Simulation summary

We ran r2SCAN on Rb2BiF5 [Cmcm] and found that its net magnetization is 0.00 μ_B/atom.
When antiperovskite Li3OBr [Pm-3m] is calculated with r2SCAN, the net magnetization is 0.00 μ_B/atom.
When C15 Laves phase BaPd2 [Fd-3m] is calculated with PBE, the net magnetization is 0.00 μ_B/atom.
When chalcopyrite copper aluminum selenide is calculated with HSE06+D3, the net magnetization is 0.00 μ_B/atom.
When BiICl2 [P21/m] is calculated with vdW-DF3-opt2, the net magnetization is 0.00 μ_B/atom.
We ran r2SCAN on Ba3Sb2O3 [P63mc, no. 186] and found that its net magnetization is 0.00 μ_B/atom.
When La4Rh6Pd7 [Im-3m, no. 229] is calculated with r2SCAN, the net magnetization is 0.00 μ_B/atom.
We ran PBE on Ba2Ir [P-3m1] and found that its net magnetization is 0.00 μ_B/atom.